{"formula": "F-doped amorphous Ga-Zn-O (one F_O, Ga:Zn = 2:1)", "case": "at an O site with original Ga–O bond lengths of 1.89, 1.93 and 1.96 Å", "xc": "DD-PBE0", "remark": "a learned potential made the glass; not checked against measurements; one site in one model; includes a lasting rearrangement of the glass", "Fermi level, counted upwards from the conduction band minimum, at which the ion takes two electrons and parts into a neutral O vacancy and a distant ion (charge +1) [eV]": -0.01}
{"formula": "chlorine incorporated in place of oxygen in an amorphous oxide of In, Ga and Zn in the atomic ratio 2:1:2", "case": "on a host O site, original nearest neighbours Zn (2.03 Å), Zn (2.08 Å), In (2.11 Å) and In (2.25 Å)", "xc": "DD-PBE0", "remark": "a learned potential made the glass; not checked against measurements; one site in one model; a lower form exists; includes a lasting rearrangement of the glass", "Fermi level, counted upwards from the conduction band minimum, at which the ion takes two electrons and parts into a neutral O vacancy and a distant ion (charge +1) [eV]": 0.36}
{"formula": "F on O's site in amorphous In-Ga-Zn oxide (In:Ga:Zn = 1:3:2)", "case": "at an O site originally bonded to Ga at 1.85 Å, Ga at 1.87 Å, Ga at 1.89 Å", "xc": "r2SCAN meta-GGA", "remark": "a learned potential made the glass; not checked against measurements; one site in one model", "Fermi level, counted upwards from the conduction band minimum, at which the ion takes two electrons and parts into a neutral O vacancy and a distant ion (charge +1) [eV]": 0.29}
{"formula": "fluorine incorporated in place of oxygen in an amorphous oxide of In, Ga and Zn in the atomic ratio 2:1:1", "case": "O site, first-shell In at 2.10, 2.17, 2.19 and 2.38 Å in the undefected cell", "xc": "r2SCAN meta-GGA", "remark": "a learned potential made the glass; not checked against measurements; one site in one model", "Fermi level, counted upwards from the conduction band minimum, at which the ion takes two electrons and parts into a neutral O vacancy and a distant ion (charge +1) [eV]": 0.76}
{"formula": "F_O in a-InGaZnO4 (cooling rate 3 K/ps)", "case": "O site with Zn–O = 1.99 Å and In–O = 2.03, 2.05 Å before defect formation", "xc": "HSE06 hybrid DFT", "remark": "a learned potential made the glass; not checked against measurements; one site in one model", "Fermi level, counted upwards from the conduction band minimum, at which the ion takes two electrons and parts into a neutral O vacancy and a distant ion (charge +1) [eV]": 0.28}
{"formula": "F-doped amorphous In-Zn-O (one F_O, In:Zn = 2:1)", "case": "mean value from 3 sites with 4 In surrounding the replaced O", "xc": "HSE06 hybrid DFT", "remark": "a learned potential made the glass; not checked against measurements; the sites that gave a value needn't be typical; some of the neutral vacancies are shallow in r2SCAN, and may ionise in a larger cell", "Fermi level, counted upwards from the conduction band minimum, at which the ion takes two electrons and parts into a neutral O vacancy and a distant ion (charge +1) [eV]": 0.76}
{"formula": "chlorine incorporated in place of oxygen in an amorphous oxide of In, Ga and Zn in the atomic ratio 4:1:1", "case": "O site, original bond lengths 2.02 Å (Zn) and 2.16, 2.16, 2.39 Å (In)", "xc": "HISS", "remark": "a learned potential made the glass; not checked against measurements; one site in one model", "Fermi level, counted upwards from the conduction band minimum, at which the ion takes two electrons and parts into a neutral O vacancy and a distant ion (charge +1) [eV]": 0.31}
{"formula": "Cl on O's site in amorphous In-Zn oxide (In:Zn = 5:1)", "case": "at an O site originally bonded to Zn at 1.90 Å, In at 2.09 Å, In at 2.22 Å", "xc": "HSE06 hybrid DFT", "remark": "a learned potential made the glass; not checked against measurements; one site in one model", "Fermi level, counted upwards from the conduction band minimum, at which the ion takes two electrons and parts into a neutral O vacancy and a distant ion (charge +1) [eV]": 1.96}
{"formula": "F on O's site in amorphous In-Ga-Zn oxide (In:Ga:Zn = 2:3:1)", "case": "at an O site originally bonded to Ga at 1.83 Å, In at 2.01 Å, In at 2.33 Å", "xc": "DD-PBE0", "remark": "a learned potential made the glass; not checked against measurements; one site in one model", "Fermi level, counted upwards from the conduction band minimum, at which the ion takes two electrons and parts into a neutral O vacancy and a distant ion (charge +1) [eV]": -0.57}
{"formula": "F-doped amorphous In-Zn-O (one F_O, In:Zn = 1:3)", "case": "O site originally coordinated by three Zn (1.93, 1.96, 2.19 Å) and one In (2.17 Å)", "xc": "r2SCAN meta-GGA", "remark": "a learned potential made the glass; not checked against measurements; one site in one model", "Fermi level, counted upwards from the conduction band minimum, at which the ion takes two electrons and parts into a neutral O vacancy and a distant ion (charge +1) [eV]": 1.20}
{"formula": "fluorine incorporated in place of oxygen in an amorphous oxide of In, Ga and Zn in the atomic ratio 5:1:6", "case": "O site, first-shell Zn at 1.91, 1.93, 1.94 and 1.98 Å in the undefected cell", "xc": "DD-PBE0", "remark": "a learned potential made the glass; not checked against measurements; one site in one model", "Fermi level, counted upwards from the conduction band minimum, at which the ion takes two electrons and parts into a neutral O vacancy and a distant ion (charge +1) [eV]": 0.16}
{"formula": "F on O's site in amorphous In-Ga-Zn oxide (In:Ga:Zn = 3:1:2)", "case": "mean over sites", "xc": "HSE06 hybrid DFT", "remark": "a learned potential made the glass; not checked against measurements; the sites that gave a value needn't be typical; some of the neutral vacancies are shallow in r2SCAN, and may ionise in a larger cell", "Fermi level, counted upwards from the conduction band minimum, at which the ion takes two electrons and parts into a neutral O vacancy and a distant ion (charge +1) [eV]": 0.60}
{"formula": "F-doped amorphous Ga-Zn-O (one F_O, Ga:Zn = 1:5)", "case": "O site with Ga–O = 1.81 Å and Zn–O = 1.86, 1.92 Å before defect formation", "xc": "DD-PBE0", "remark": "a learned potential made the glass; not checked against measurements; one site in one model", "Fermi level, counted upwards from the conduction band minimum, at which the ion takes two electrons and parts into a neutral O vacancy and a distant ion (charge +1) [eV]": -0.32}
{"formula": "Cl-doped amorphous In-Zn-O (one Cl_O, In:Zn = 1:2)", "case": "O site with Zn–O = 1.88 Å and In–O = 2.03, 2.05 Å before defect formation", "xc": "DD-PBE0", "remark": "a learned potential made the glass; not checked against measurements; one site in one model; includes a lasting rearrangement of the glass", "Fermi level, counted upwards from the conduction band minimum, at which the ion takes two electrons and parts into a neutral O vacancy and a distant ion (charge +1) [eV]": 0.06}
{"formula": "F on O's site in amorphous In-Ga oxide (In:Ga = 3:1)", "case": "at an O site originally bonded to Ga at 1.85 Å, In at 2.17 Å, In at 2.31 Å, In at 2.32 Å", "xc": "HISS", "remark": "a learned potential made the glass; not checked against measurements; one site in one model", "Fermi level, counted upwards from the conduction band minimum, at which the ion takes two electrons and parts into a neutral O vacancy and a distant ion (charge +1) [eV]": 0.63}
{"formula": "Cl-doped amorphous Ga-Zn-O (one Cl_O, Ga:Zn = 5:1)", "case": "on a threefold-coordinated O site with Ga (1.81, 1.92 Å) and Zn (2.02 Å) neighbors in the pristine host", "xc": "DD-PBE0", "remark": "a learned potential made the glass; not checked against measurements; one site in one model", "Fermi level, counted upwards from the conduction band minimum, at which the ion takes two electrons and parts into a neutral O vacancy and a distant ion (charge +1) [eV]": -0.70}
{"formula": "F occupying the oxygen site in a-In2O3", "case": "O site, first-shell In at 2.12, 2.12, 2.18 and 2.25 Å in the undefected cell", "xc": "HSE06 (relaxed in HSE06)", "remark": "a learned potential made the glass; not checked against measurements; one site in one model", "Fermi level, counted upwards from the conduction band minimum, at which the ion takes two electrons and parts into a neutral O vacancy and a distant ion (charge +1) [eV]": 0.99}
{"formula": "fluorine incorporated in place of oxygen in an amorphous oxide of In, Ga and Zn in the atomic ratio 4:2:3", "case": "O site with Ga–O = 1.85 Å and In–O = 2.09, 2.14 Å before defect formation", "xc": "r2SCAN meta-GGA", "remark": "a learned potential made the glass; not checked against measurements; one site in one model", "Fermi level, counted upwards from the conduction band minimum, at which the ion takes two electrons and parts into a neutral O vacancy and a distant ion (charge +1) [eV]": 1.08}
{"formula": "F on O's site in amorphous In-Ga-Zn oxide (In:Ga:Zn = 1:1:2)", "case": "at an O site originally bonded to Zn at 1.98 Å, In at 2.11 Å, Zn at 2.13 Å, In at 2.21 Å", "xc": "r2SCAN meta-GGA", "remark": "a learned potential made the glass; not checked against measurements; one site in one model", "Fermi level, counted upwards from the conduction band minimum, at which the ion takes two electrons and parts into a neutral O vacancy and a distant ion (charge +1) [eV]": 0.83}
{"formula": "Cl on O's site in amorphous In-Ga oxide (In:Ga = 1:2)", "case": "at an O site originally bonded to Ga at 1.83 Å, In at 2.06 Å, In at 2.15 Å", "xc": "HISS", "remark": "a learned potential made the glass; not checked against measurements; one site in one model", "Fermi level, counted upwards from the conduction band minimum, at which the ion takes two electrons and parts into a neutral O vacancy and a distant ion (charge +1) [eV]": -0.02}
{"formula": "F on O's site in amorphous In-Ga-Zn oxide (In:Ga:Zn = 10:1:1)", "case": "at an O site originally bonded to In at 2.09 Å, In at 2.15 Å, In at 2.26 Å, In at 2.42 Å", "xc": "HSE06 hybrid DFT", "remark": "a learned potential made the glass; not checked against measurements; one site in one model", "Fermi level, counted upwards from the conduction band minimum, at which the ion takes two electrons and parts into a neutral O vacancy and a distant ion (charge +1) [eV]": 0.75}
{"formula": "Cl on O's site in amorphous In-Ga-Zn oxide (In:Ga:Zn = 1:1:4)", "case": "mean over sites", "xc": "r2SCAN meta-GGA", "remark": "a learned potential made the glass; not checked against measurements; the sites that gave a value needn't be typical", "Fermi level, counted upwards from the conduction band minimum, at which the ion takes two electrons and parts into a neutral O vacancy and a distant ion (charge +1) [eV]": 0.49}
{"formula": "chlorine incorporated in place of oxygen in an amorphous oxide of In, Ga and Zn in the atomic ratio 1:3:6", "case": "oxygen position formerly bound to one zinc atom at 2.15 Å and three indium atoms at 2.12, 2.29 and 2.41 Å", "xc": "DD-PBE0", "remark": "a learned potential made the glass; not checked against measurements; one site in one model; includes a lasting rearrangement of the glass", "Fermi level, counted upwards from the conduction band minimum, at which the ion takes two electrons and parts into a neutral O vacancy and a distant ion (charge +1) [eV]": 0.33}
{"formula": "F-doped amorphous In-Ga-O (one F_O, In:Ga = 1:5)", "case": "mean across sites", "xc": "HISS", "remark": "a learned potential made the glass; not checked against measurements", "Fermi level, counted upwards from the conduction band minimum, at which the ion takes two electrons and parts into a neutral O vacancy and a distant ion (charge +1) [eV]": 0.13}